| compound | space group | system | method | calculated VBM–CBM gap [eV] |
|---|---|---|---|---|
| yttrium gallium aluminum nitride (Y₃Ga₂Al₂N₇) | R3m, #160 | cell parameters taken from Sc₃Ga₂Al₂N₇ | r2SCAN+SOC | 0.51 |
| magnesium zirconium telluride (MgZrTe₂) | P6₃/mmc, #194 | - | HSE06 | 0.49 |